First-principles data

Task: estimate the RPBE//r²SCAN+rVV10 result for the reaction C5H13O2Si* + H2O → C5H14O3Si + H* at a full inhibitor layer of trimethoxy(propyl)silane (bound by Si(nPr)(OMe)3 → SiC5H13O2* + CH2O* + ½ H2; 2.0 per nm²) on clean (110) facet of Mo (1.54 nm² of surface per supercell) (remark: r2SCAN+rVV10 missed its lab check on layers' densities and losses; a higher saddle may lie on the way; a lower path may exist).
Answer: activation energy from the adsorbed state 1.97 eV and transition-state energy relative to the separated reactants 2.38 eV

Q: What does r²SCAN-D4/SMD//B3LYP-D4 give for the aqueous reaction H2O + GeH2(OH)(GeH3) → GeH4 + GeH2(OH)2 (undissociated molecules at 1 mol/L in pure water, no explicit solvent) (remark: checked against only a few measurements)?
A: The change in Gibbs energy on reaction at 25 °C is -18.2 kJ mol⁻¹.

Task: estimate the optB88-vdW//rev-vdW-DF2 result for the step with initial state cyclo[C(C(CH)(CH₃))CHCHC(CH₃)CHCH]* and final state cyclo[C(C(C)(CH₃))CHCHC(CH₃)CHCH]* + H* on Ru (0001) (remark: the same calculation in rev-vdW-DF2 missed its lab check).
Answer: forward barrier E_a,fwd, referenced to the adsorbed reactant 0.40 eV

Task: estimate the detailed balance with unit sticking on rev-vdW-DF2 result for the N₂ adsorbate on the Si termination of TiSi(210) (axis convention b < c < a) (remark: this method missed its lab check on binding energies).
Answer: log10(k_des/s⁻¹) at 200 °C 8.3, log10(k_des/s⁻¹) at 300 °C 9.4 and log10(k_des/s⁻¹) at 400 °C 10.2

Task: estimate the HSE06 result for a vacancy on the P sublattice in zinc-blende GaP in F4̄3m, #216 (charge 0, spin 1/2, about Cs symmetry, nucleus: Ga with 3 P at 2.35 to 2.41 Å, with the most spin, mean of 2 alike) (remark: this charge is never the stable one; the isotropic part lacks core polarization).
Answer: isotropic hyperfine parameter a(⁶⁹Ga) 628 MHz and ⁶⁹Ga anisotropic hyperfine parameter b (A∥ = a + 2b) 32.6 MHz

Task: estimate the ωB97M-V//ωB97X-D3(BJ) result for gaseous PtO3 (name: platinum trioxide) (remark: the double hybrid and the other functionals disagree; spin-contaminated).
Answer: adiabatic ionisation energy 10.95 eV

Task: estimate the PBEsol + defect scattering theory result for interstitial Al in CoSi2 in Fm-3m (remark: not checked against measurements; may not be converged with the cell's size).
Answer: residual resistivity per atomic percent in the dilute limit 2.17 μΩ cm per at.%

Task: estimate the r²SCAN+rVV10 result for the reaction Si-O + HBr → Si-Br + H-O of one molecule with one Si-O bond in SiO₂ in non-crystalline form (one bond chosen as representative, 1.61 Å long, coordination 4 O at the attacked Si and 2 Si at the leaving O, angle at that O 158°) (remark: this method missed its lab check on reaction energies; a learned potential made the glass).
Answer: reaction energy relative to the gas-phase molecule and the pristine glass (negative = exothermic) 1.26 eV